Calculated properties

r²SCAN+U+rVV10 gives NaSn2VBr8 (P2/m) an electric field gradient V_zz at V of -6.53 ×10²¹ V/m², a η_Q(V) of 0.51, a magnitude of the V quadrupole coupling constant of 8.21 MHz and a highest-frequency V NQR line of 1.71 MHz.
hybrid DFT (HSE06) predicts that Li2BaS2 (I4/mmm) has a calculated minimum direct energy gap of 2.95 eV and a calculated band gap with SOC of 2.94 eV.
DFT (r2SCAN) predicts that Ta6MnIn (Pm-3, #200) has a logarithmic derivative of the magnetic moment with respect to volume of 1.61 and a hydrostatic bulk modulus of 178 GPa.
r²SCAN+rVV10 gives CH6N8O5 (P21/m, #11) an elastic modulus c44 of 2.6 GPa, an elastic modulus c55 of 22.1 GPa, an elastic modulus c66 of 3.6 GPa, an elastic modulus c15 of -5.3 GPa, an elastic modulus c25 of -0.2 GPa and an elastic modulus c35 of 1.8 GPa.
DFT (r2SCAN) gives La4Cu3MoO12 (P21/m, #11) an effective electron mass along c* of 2.8 m_e and an electron effective mass along the a axis of 5.2 m_e.
DFT (r2SCAN) predicts that CaLaCu (Cmcm) has a volume-normalized absorption cross section of a small nanosphere in water (400–700 nm) of 37 μm²/μm³ and a volume-normalized absorption cross section of a small nanosphere in water (700–1350 nm) of 5.7 μm²/μm³.
DFT (r2SCAN) gives La2Pd4GaSi3 (P-4m2, #115) a spectral reflectance R(λ) at 450 nm of 43 %, a spectral reflectance R(λ) at 550 nm of 49 %, a spectral reflectance R(λ) at 633 nm of 56 % and a spectral reflectance R(λ) at 650 nm of 56 %.
r²SCAN shifted to the HSE06 gap gives NaGaS2 (I-42d, #122) an optical absorption edge at 1 μm⁻¹ (direct transitions only) of 3.90 eV, a calculated offset of the absorption onset above the band gap of 0.10 eV, an optical absorption edge at 10 μm⁻¹ (direct transitions only) of 4.71 eV, an α_direct at λ = 589 nm of 0.00 per μm and an ideal solar cell efficiency η (thickness L = 0.5 μm, direct absorption) of 0.1 %.
DFT (r2SCAN) predicts that Li6Ac2O5(O2) (P-1) has an electron effective mass at 12° from [11−1] of 0.80 m_e, an electron effective mass at 12° from [011] of 1.6 m_e and an electron effective mass at 16° from [1−11] of 5.8 m_e.
DFT (r2SCAN) gives UNpSbN2 (I4mm, #107) a Np 5f orbital occupancy per atom of 3.9, an occupied Np 5f band center relative to the Fermi level of -1.27 eV, a Sb 5s orbital occupancy per atom of 1.5, an occupied Sb 5s band center relative to the Fermi level of -9.12 eV, a Sb 5p orbital occupancy per atom of 3.4 and an occupied Sb 5p band center relative to the Fermi level of -2.11 eV.
hybrid DFT (HSE06) predicts that Tl3Pr2DyTe6 (C2/m, #12) (remark: 4f levels left out) has a calculated minimum direct energy gap of 1.73 eV, a calculated band gap with SOC of 0.83 eV and a calculated lowest direct energy gap with spin–orbit effects of 1.53 eV.
DFT (r2SCAN) predicts that Mg2Ni2Ge3 (C2/m, #12) has an ε″ (interband, 3 eV) of 15 and an ε″ (interband, 5 eV) of 9.8.